First-principles data

Within PET-OMat-S (machine-learned potential), hexagonal Mn2Ir3Ge (space group P6_3/mmc, no. 194) (remark: not the ground state) is found to have an incompressibility of 196 GPa. Within PET-OMat-S (machine-learned potential), monoclinic W4Pd5Pt3 (space group C2, no. 5) is found to have an incompressibility of 241 GPa. Within DFT-PBEsol, HfCdGa2 (space group P4/mmm) (on the lattice of HfZnGa2) is found to have an incompressibility of 166 GPa. Within DFT-HSE06, triclinic La4Ga3FeO12 (space group P-1, no. 2) is found to have an incompressibility of 178 GPa. tetragonal Rb2SiH5F (space group I4mm, no. 107) was studied in DFT-PBEsol, where its incompressibility equals 19 GPa. CaCd2S3 (space group C2/m) (on the lattice of CaMg2S3) was studied in DFT-HSE06, where its incompressibility equals 107 GPa. Within MACE-MPA-0+D3(BJ) (machine-learned potential), tetragonal Ba2Y2Si2O (space group I4/mmm, no. 139) is found to have an incompressibility of 58 GPa. Within PET-OMat-S (machine-learned potential), Cu2HgSnS2Se2 (space group Ama2) is found to have an incompressibility of 55 GPa. tetragonal Sc2Pt9Ga (space group P4/mmm, no. 123) was studied in DFT-HSE06, where its incompressibility equals 226 GPa. TaZn3 (space group P-6m2) was studied in DFT-r2SCAN, where its incompressibility equals 119 GPa. Within DFT-r2SCAN, tetragonal Rh4CoAl5 (space group P4/mmm, no. 123) is found to have an incompressibility of 206 GPa. PtCu5Al4 (space group P3m1) was studied in EAM (force field), where its incompressibility equals 88 GPa. tetragonal YNb2Ru3 (space group P4/mmm, no. 123) was studied in MACE-MPA-0 (machine-learned potential), where its incompressibility equals 156 GPa. rhombohedral ScTi2MnO6 (space group R3, no. 146) was studied in SevenNet-l3i5 (machine-learned potential), where its incompressibility equals 169 GPa. monoclinic SnCd2STe2 (space group C2/m, no. 12) was studied in MACE-MPA-0 (machine-learned potential), where its incompressibility equals 38 GPa. Within DFT-PBEsol, rhombohedral NaLaZr2O6 (space group R3, no. 146) is found to have an incompressibility of 138 GPa. Within WC, NaCl-type YSb is found to have an incompressibility of 66 GPa. As measured, it has a bulk modulus of 66 GPa (NaCl type). monoclinic Ta9Nb2 (space group C2/m, no. 12) was studied in PET-OMAD-S (machine-learned potential), where its incompressibility equals 171 GPa. monoclinic SrCd2Sn2 (space group P2_1/m, no. 11) (with the lattice vectors of SrZn2Sn2) was studied in PET-OMat-S (machine-learned potential), where its incompressibility equals 79 GPa. Within DFT-PBEsol, tetragonal TiCr2Co9 (space group P4/mmm, no. 123) is found to have an incompressibility of 274 GPa. Within MACE-MPA-0 (machine-learned potential), tetragonal VAg6In (space group P4/mmm, no. 123) (remark: not the ground state) is found to have an incompressibility of 72 GPa. Within DFT-r2SCAN, tetragonal Sc2TiPd (space group P4/mmm, no. 123) (with the lattice vectors of Sc2ZrPd) is found to have an incompressibility of 67 GPa. Within PET-OMat-S (machine-learned potential), CuCoSnS4 (space group Imma) is found to have an incompressibility of 86 GPa. Within DFT-r2SCAN, hexagonal HfCuSi (space group P6_3/mmc, no. 194) is found to have an incompressibility of 154 GPa. Within DFT-r2SCAN, hexagonal CaIn2As2 (space group P6_3/mmc, no. 194) is found to have an incompressibility of 53 GPa. half-Heusler TiNiGe was studied in HSEsol, where its incompressibility equals 175 GPa. tetragonal Ti3Ru2Al (space group P4/mmm, no. 123) (with the lattice vectors of Ti3Cu2Al) was studied in DFT-PBEsol, where its incompressibility equals 186 GPa. Within DFT-PBEsol, Zr2Ti2BiSb (space group I4mm) is found to have an incompressibility of 120 GPa. Within SevenNet-l3i5 (machine-learned potential), tetragonal Pd5CuP (space group P4/mmm, no. 123) is found to have an incompressibility of 144 GPa. trigonal RhSeBr (space group P3m1, no. 156) (with the lattice vectors of RhTeBr) was studied in DFT (LDA), where its incompressibility equals 12 GPa. tetragonal YHfPt2 (space group P4/mmm, no. 123) was studied in DFT-r2SCAN, where its incompressibility equals 144 GPa. Within DFT-HSE06, trigonal LaNiO6Cl (space group P312, no. 149) (remark: not the ground state) is found to have an incompressibility of 149 GPa.